Simulation summary

C17H14O3S2 (space group P-1) / r²SCAN+rVV10 shifted to the HSE06 gap / onset of direct absorption at 1 per μm 3.77 eV / calculated onset above band gap 0.11 eV / onset of direct absorption at 10 per μm 3.77 eV / direct absorption at 589 nm 0.00 per μm / efficiency of an ideal solar cell 0.5 μm thick by direct absorption 0.3 %
monoclinic CeNaRbO3 (space group #11) / r²SCAN shifted to the HSE06 gap / onset of direct absorption at 1 per μm 4.37 eV / calculated onset above band gap 0.21 eV / onset of direct absorption at 10 per μm 4.63 eV / direct absorption at 589 nm 0.00 per μm / efficiency of an ideal solar cell 0.5 μm thick by direct absorption 0.0 %
K(NH3)2NH2 (space group C2221) / r²SCAN+rVV10 shifted to the HSE06 gap / onset of direct absorption at 1 per μm 4.07 eV / calculated onset above band gap 0.06 eV / onset of direct absorption at 10 per μm 6.55 eV / direct absorption at 589 nm 0.00 per μm / efficiency of an ideal solar cell 0.5 μm thick by direct absorption 0.0 %
orthorhombic AlCuF5 (space group #71) / r²SCAN shifted to the HSE06 gap / onset of direct absorption at 1 per μm 4.88 eV / calculated onset above band gap 0.12 eV / onset of direct absorption at 10 per μm 6.40 eV / direct absorption at 589 nm 0.00 per μm / efficiency of an ideal solar cell 0.5 μm thick by direct absorption 0.0 %
PdO2 (space group R-3m) / r²SCAN+rVV10 shifted to the HSE06 gap / onset of direct absorption at 1 per μm 3.01 eV / calculated onset above band gap 0.35 eV / onset of direct absorption at 10 per μm 3.28 eV / direct absorption at 589 nm 0.00 per μm / efficiency of an ideal solar cell 0.5 μm thick by direct absorption 3.8 %
Rb2CaTa2O7 (space group I4/mmm) / r²SCAN shifted to the HSE06 gap / onset of direct absorption at 1 per μm 4.80 eV / calculated onset above band gap 1.20 eV / onset of direct absorption at 10 per μm 5.41 eV / direct absorption at 589 nm 0.00 per μm / efficiency of an ideal solar cell 0.5 μm thick by direct absorption 0.0 %
monoclinic C14H8Cl4K2O5 (space group #15) / r²SCAN+rVV10 shifted to the HSE06 gap / onset of direct absorption at 1 per μm 4.84 eV / calculated onset above band gap 0.19 eV / onset of direct absorption at 10 per μm 4.90 eV / direct absorption at 589 nm 0.00 per μm / efficiency of an ideal solar cell 0.5 μm thick by direct absorption 0.0 %
monoclinic PuInCl4 (space group #15) / r²SCAN+rVV10 shifted to the HSE06 gap / onset of direct absorption at 1 per μm 3.01 eV / calculated onset above band gap 0.20 eV / onset of direct absorption at 10 per μm 5.40 eV / direct absorption at 589 nm 0.00 per μm / efficiency of an ideal solar cell 0.5 μm thick by direct absorption 4.6 %
tetragonal GeSiO4 (space group #82) / r²SCAN shifted to the HSE06 gap / onset of direct absorption at 1 per μm 7.49 eV / calculated onset above band gap 0.68 eV / onset of direct absorption at 10 per μm 7.87 eV / direct absorption at 589 nm 0.00 per μm / efficiency of an ideal solar cell 0.5 μm thick by direct absorption 0.0 %
tetragonal Fe2TeO6 (iron(III) tellurate) (space group #136) / r²SCAN+U shifted to the HSE06 gap / onset of direct absorption at 1 per μm 3.55 eV / calculated onset above band gap 0.24 eV / onset of direct absorption at 10 per μm 3.96 eV / direct absorption at 589 nm 0.00 per μm / efficiency of an ideal solar cell 0.5 μm thick by direct absorption 1.0 %
orthorhombic CrSbO4 (chromium antimonate) (space group #65) / r²SCAN+U shifted to the HSE06 gap / onset of direct absorption at 1 per μm 4.44 eV / calculated onset above band gap 1.46 eV / onset of direct absorption at 10 per μm 4.89 eV / direct absorption at 589 nm 0.00 per μm / efficiency of an ideal solar cell 0.5 μm thick by direct absorption 0.1 %
tetragonal PbCaSrCl6 (space group #102) / r²SCAN shifted to the HSE06 gap + SOC / onset of direct absorption at 1 per μm 4.60 eV / calculated onset above band gap 0.00 eV / onset of direct absorption at 10 per μm 4.60 eV / direct absorption at 589 nm 0.00 per μm / efficiency of an ideal solar cell 0.5 μm thick by direct absorption 0.0 %
rhombohedral AuLaO2 (space group #166) / r²SCAN shifted to the HSE06 gap / onset of direct absorption at 1 per μm 3.91 eV / calculated onset above band gap 0.19 eV / onset of direct absorption at 10 per μm 4.25 eV / direct absorption at 589 nm 0.00 per μm / efficiency of an ideal solar cell 0.5 μm thick by direct absorption 0.1 %
orthorhombic UK2O3S (space group #71) / r²SCAN shifted to the HSE06 gap + SOC / onset of direct absorption at 1 per μm 2.82 eV / calculated onset above band gap 0.24 eV / onset of direct absorption at 10 per μm 2.99 eV / direct absorption at 589 nm 0.00 per μm / efficiency of an ideal solar cell 0.5 μm thick by direct absorption 6.0 %
monoclinic PbSrRb2Cl6 (space group #14) / r²SCAN+rVV10 shifted to the HSE06 gap / onset of direct absorption at 1 per μm 5.49 eV / calculated onset above band gap 0.09 eV / onset of direct absorption at 10 per μm 5.60 eV / direct absorption at 589 nm 0.00 per μm / efficiency of an ideal solar cell 0.5 μm thick by direct absorption 0.0 %
triclinic (C10H10N2)(C4O4) (space group #2) / r²SCAN+rVV10 shifted to the HSE06 gap / onset of direct absorption at 1 per μm 3.32 eV / calculated onset above band gap 0.05 eV / onset of direct absorption at 10 per μm 4.31 eV / direct absorption at 589 nm 0.00 per μm / efficiency of an ideal solar cell 0.5 μm thick by direct absorption 1.0 %
monoclinic WYb2O6 (space group #13) / r²SCAN shifted to the HSE06 gap / onset of direct absorption at 1 per μm 4.50 eV / calculated onset above band gap 0.08 eV / onset of direct absorption at 10 per μm 4.64 eV / direct absorption at 589 nm 0.00 per μm / efficiency of an ideal solar cell 0.5 μm thick by direct absorption 0.0 %
monoclinic MgPbCa2Br8 (space group #10) / r²SCAN shifted to the HSE06 gap + SOC / onset of direct absorption at 1 per μm 3.84 eV / calculated onset above band gap 0.23 eV / onset of direct absorption at 10 per μm 3.96 eV / direct absorption at 589 nm 0.00 per μm / efficiency of an ideal solar cell 0.5 μm thick by direct absorption 0.2 %
monoclinic BeCaKBr5 (space group #15) / r²SCAN+rVV10 shifted to the HSE06 gap / onset of direct absorption at 1 per μm 6.02 eV / calculated onset above band gap 0.12 eV / onset of direct absorption at 10 per μm 6.42 eV / direct absorption at 589 nm 0.00 per μm / efficiency of an ideal solar cell 0.5 μm thick by direct absorption 0.0 %
monoclinic NpCaBa2O6 (space group #14) / r²SCAN shifted to the HSE06 gap / onset of direct absorption at 1 per μm 5.22 eV / calculated onset above band gap 1.00 eV / onset of direct absorption at 10 per μm 5.31 eV / direct absorption at 589 nm 0.00 per μm / efficiency of an ideal solar cell 0.5 μm thick by direct absorption 0.0 %
rhombohedral InTlNa2Cl6 (space group #146) / r²SCAN+rVV10 shifted to the HSE06 gap / onset of direct absorption at 1 per μm 4.43 eV / calculated onset above band gap 0.08 eV / onset of direct absorption at 10 per μm 4.50 eV / direct absorption at 589 nm 0.00 per μm / efficiency of an ideal solar cell 0.5 μm thick by direct absorption 0.0 %
CsSrBr2Cl (space group P4/mbm) / r²SCAN+rVV10 shifted to the HSE06 gap / onset of direct absorption at 1 per μm 5.97 eV / calculated onset above band gap 0.09 eV / onset of direct absorption at 10 per μm 6.83 eV / direct absorption at 589 nm 0.00 per μm / efficiency of an ideal solar cell 0.5 μm thick by direct absorption 0.0 %
trigonal VYTlCl6 (space group #163) / r²SCAN+U+rVV10 shifted to the HSE06 gap / onset of direct absorption at 1 per μm 4.08 eV / calculated onset above band gap 0.06 eV / onset of direct absorption at 10 per μm 5.92 eV / direct absorption at 589 nm 0.00 per μm / efficiency of an ideal solar cell 0.5 μm thick by direct absorption 0.0 %
NaLaScNbO6 (space group C2/m) / r²SCAN shifted to the HSE06 gap / onset of direct absorption at 1 per μm 4.93 eV / calculated onset above band gap 0.26 eV / onset of direct absorption at 10 per μm 5.40 eV / direct absorption at 589 nm 0.00 per μm / efficiency of an ideal solar cell 0.5 μm thick by direct absorption 0.0 %
orthorhombic Ba4OSe3 (space group #25) / r²SCAN+rVV10 shifted to the HSE06 gap / onset of direct absorption at 1 per μm 2.98 eV / calculated onset above band gap 0.23 eV / onset of direct absorption at 10 per μm 3.48 eV / direct absorption at 589 nm 0.00 per μm / efficiency of an ideal solar cell 0.5 μm thick by direct absorption 4.8 %
defect chalcopyrite zinc aluminum selenide / r²SCAN shifted to the HSE06 gap / onset of direct absorption at 1 per μm 3.33 eV / calculated onset above band gap 0.03 eV / onset of direct absorption at 10 per μm 4.23 eV / direct absorption at 589 nm 0.00 per μm / efficiency of an ideal solar cell 0.5 μm thick by direct absorption 2.0 %
KTaWO6 (space group Ima2) / r²SCAN shifted to the HSE06 gap / onset of direct absorption at 1 per μm 5.04 eV / calculated onset above band gap 0.28 eV / onset of direct absorption at 10 per μm 5.15 eV / direct absorption at 589 nm 0.00 per μm / efficiency of an ideal solar cell 0.5 μm thick by direct absorption 0.0 %
tetragonal RuCs3OF5 (space group #107) / r²SCAN shifted to the HSE06 gap / onset of direct absorption at 1 per μm 3.77 eV / calculated onset above band gap 0.50 eV / onset of direct absorption at 10 per μm 5.77 eV / direct absorption at 589 nm 0.00 per μm / efficiency of an ideal solar cell 0.5 μm thick by direct absorption 0.3 %
rhombohedral SnPbLi2Cl6 (space group #146) / r²SCAN shifted to the HSE06 gap + SOC / onset of direct absorption at 1 per μm 3.92 eV / calculated onset above band gap 0.10 eV / onset of direct absorption at 10 per μm 4.01 eV / direct absorption at 589 nm 0.00 per μm / efficiency of an ideal solar cell 0.5 μm thick by direct absorption 0.1 %
triclinic C20H26N4O6 (space group #2) / r²SCAN+rVV10 shifted to the HSE06 gap / onset of direct absorption at 1 per μm 4.57 eV / calculated onset above band gap 0.25 eV / onset of direct absorption at 10 per μm 5.65 eV / direct absorption at 589 nm 0.00 per μm / efficiency of an ideal solar cell 0.5 μm thick by direct absorption 0.0 %
trigonal BiSrNaCl6 (space group #163) / r²SCAN shifted to the HSE06 gap + SOC / onset of direct absorption at 1 per μm 4.01 eV / calculated onset above band gap 0.01 eV / onset of direct absorption at 10 per μm 4.01 eV / direct absorption at 589 nm 0.00 per μm / efficiency of an ideal solar cell 0.5 μm thick by direct absorption 0.0 %
triclinic Nd2W2O13Te2 (space group #2) / r²SCAN shifted to the HSE06 gap (remark: 4f levels left out) / onset of direct absorption at 1 per μm 4.69 eV / calculated onset above band gap 0.12 eV / onset of direct absorption at 10 per μm 4.97 eV / direct absorption at 589 nm 0.00 per μm / efficiency of an ideal solar cell 0.5 μm thick by direct absorption 0.0 %